Simulation summary

r2SCAN+rVV10 predicts that Li2RbSb [Pmmn, No. 59] has a mean Bader charge (Rb) of 0.71 e, a mean Bader charge (Li) of 0.85 e and a mean Bader charge (Sb) of -2.42 e.
r²SCAN gives InAg6Ca2 [P-3m1, No. 164] a mean Bader charge (Ca) of 1.42 e, a mean Bader charge (Ag) of -0.44 e and a mean Bader charge (In) of -0.17 e.
r²SCAN predicts that NiCu4Ge2S7 [C2, No. 5] has a mean Bader charge (Cu) of 0.56 e, a mean Bader charge (Ni) of 0.73 e, a mean Bader charge (Ge) of 1.32 e and a mean Bader charge (S) of -0.80 e.
r²SCAN predicts that GaNbMg14 [Amm2, No. 38] has a mean Bader charge (Mg) of 0.55 e, a mean Bader charge (Nb) of -4.52 e and a mean Bader charge (Ga) of -2.10 e.
r2SCAN+U gives Sn3MnBa4O12 [Im-3m, No. 229] a mean Bader charge (Ba) of 1.58 e, a mean Bader charge (Mn) of 2.02 e, a mean Bader charge (Sn) of 2.58 e and a mean Bader charge (O) of -1.34 e.
r2SCAN+rVV10 predicts that C9H13NO3 [P-1] has a mean Bader charge (C) of 0.43 e, a mean Bader charge (H) of 0.09 e, a mean Bader charge (O) of -1.25 e and a mean Bader charge (N) of -1.30 e.
r2SCAN+rVV10 predicts that As16Te3 [R-3m, No. 166] has a mean Bader charge (As) of 0.02 e and a mean Bader charge (Te) of -0.10 e.
r2SCAN+rVV10 gives RbMnPaS3 [Cmcm] a mean Bader charge (Rb) of 0.83 e, a mean Bader charge (Mn) of 0.90 e, a mean Bader charge (Pa) of 2.06 e and a mean Bader charge (S) of -1.26 e.
r²SCAN gives AlAuPdMn [F-43m, No. 216] a mean Bader charge (Mn) of 0.93 e, a mean Bader charge (Pd) of -1.08 e, a mean Bader charge (Au) of -1.58 e and a mean Bader charge (Al) of 1.72 e.
r²SCAN gives InCu4Sr2Ge3 [P-4m2, No. 115] a mean Bader charge (Sr) of 1.37 e, a mean Bader charge (Cu) of -0.29 e, a mean Bader charge (In) of 0.09 e and a mean Bader charge (Ge) of -0.56 e.
r²SCAN gives Ni3CoSc4 [P4/mmm, No. 123] a mean Bader charge (Sc) of 1.47 e, a mean Bader charge (Co) of -1.46 e and a mean Bader charge (Ni) of -1.47 e.
r²SCAN gives Ti2Te [Pnnm, No. 58] a mean Bader charge (Ti) of 0.77 e and a mean Bader charge (Te) of -1.55 e.
r²SCAN predicts that GaCu2Zr2 [Immm, No. 71] has a mean Bader charge (Zr) of 1.33 e, a mean Bader charge (Cu) of -1.03 e and a mean Bader charge (Ga) of -0.60 e.
r2SCAN+U gives V2MnBaO8 [P-3, No. 147] a mean Bader charge (Ba) of 1.69 e, a mean Bader charge (Mn) of 2.10 e, a mean Bader charge (V) of 2.28 e and a mean Bader charge (O) of -1.04 e.
r²SCAN predicts that UCuAsN [P4/nmm] has a mean Bader charge (U) of 2.16 e, a mean Bader charge (Cu) of 0.17 e, a mean Bader charge (As) of -0.88 e and a mean Bader charge (N) of -1.45 e.
r²SCAN predicts that Pd2Co3CuSe8 [R3m, No. 160] has a mean Bader charge (Cu) of 0.46 e, a mean Bader charge (Co) of 0.58 e, a mean Bader charge (Pd) of 0.19 e and a mean Bader charge (Se) of -0.32 e.